DFT results

r2SCAN+rVV10 shifted to the HSE06 gap run on Ca2BrCl3 in C2/m finished: direct-transition absorption onset at α = 1 × 10⁴ cm⁻¹ = 6.62 eV, theoretical absorption onset energy minus bandgap = 0.28 eV, direct-transition absorption onset at α = 10 × 10⁴ cm⁻¹ = 6.95 eV, α_direct at λ = 589 nm = 0.00 per μm, ideal solar conversion efficiency of a 0.5 micron thick PV cell without phonon-assisted absorption = 0.0 %
r2SCAN+rVV10 run on BiGaTe in Cm finished: effective mass of electrons along the crystallographic b axis = 0.12 m₀, electron effective mass along c = 0.33 m₀, conduction-band effective mass along the bc-plane normal = 0.53 m₀
r2SCAN+rVV10 run on Ba5IrBr5 in No. 12 finished: hole effective mass m_h* at 14° from the (001) normal = 1.1 m₀, hole effective mass along the b axis = 1.2 m₀, hole band mass in a direction inclined at 14° to [100] = 5.5 m₀
r2SCAN+rVV10 run on BaSn2P2 in No. 105 finished: mean Bader charge on barium atoms = 1.44 e, mean Bader charge on tin atoms = 0.43 e, mean Bader charge on phosphorus atoms = -1.15 e
r²SCAN run on Sr2Au3 in Immm finished: interband contribution to ε_2 at 0.5 eV = 37, interband contribution to ε_2 at 0.75 eV = 32, interband contribution to ε_2 at 1 eV = 22, interband contribution to ε_2 at 1.25 eV = 14, interband contribution to ε_2 at 1.5 eV = 14, interband contribution to ε_2 at 2 eV = 11
r2SCAN + spin-orbit coupling run on La3Cu3Bi4 in No. 220 finished: energy separation of the spin-split valence bands = 2 meV, energy separation of the spin-split conduction bands = 5 meV
HSE run on EuGd(PO4)2 in I-4m2 finished: theoretical smallest direct band-gap energy E_g,dir = 3.39 eV
r2SCAN+rVV10 run on C7H6BFO2 in No. 2 finished: electron effective mass m* = 3.20 m₀
r2SCAN+rVV10 run on C3H7N2NaO5 in No. 19 finished: hole effective mass along the b axis = 2.4 m₀, hole mass along the a-axis = 2.6 m₀
r2SCAN+rVV10 run on RbPuSnSe3 in P21/m finished: effective mass of electrons along the crystallographic b axis = 2.9 m₀, electron effective mass along an axis tilted 4 degrees from [101] = 14 m₀
r2SCAN+U run on CdFe3(CO3)4 in P1 finished: cadmium 4d occupation number per atom = 10, normalized first moment of the occupied Cd 4d projected density of states about the VBM = -8.10 eV, iron 3d occupation number per atom = 6.2, normalized first moment of the occupied Fe 3d projected density of states about the VBM = -3.26 eV, carbon 2p occupation number per atom = 1.4, normalized first moment of the occupied C 2p projected density of states about the VBM = -7.82 eV
r²SCAN run on VNiRh6 in No. 139 finished: closest Ni–Rh contact distance = 2.58 Å, closest V–Rh contact distance = 2.58 Å, first-neighbor distance r(Rh–Rh) = 2.67 Å